Calculated properties

ordered Hf0.5Zr0.5SnS4 (space group P2/m), Cu_{i}^{0}, supercell size: 24 atoms
functional: rVV10
remark: doubtful
net μ_spin per cell: 0.350 μ_B
largest atomic spin magnetic moment: 0.032 μ_B

TiCu3LiTe4 (space group P-43m), Cd_{Li}, substitution level 1/4
functional: DFT-LDA
net μ_spin per cell: 0.981 μ_B
largest atomic spin magnetic moment: 0.160 μ_B

scheelite-type VLuO4 (space group I4_1/a), Ti_{Lu}, substitution level 1/4
functional: r2SCAN meta-GGA
net μ_spin per cell: 1 μ_B
largest atomic spin magnetic moment: 0.712 μ_B

ZnB2C8N8, Va_{C}^{0} (site 2 of 2) in a sheet, supercell size: 19 atoms
functional: GAM
net μ_spin per cell: 2 μ_B
largest atomic spin magnetic moment: 1.296 μ_B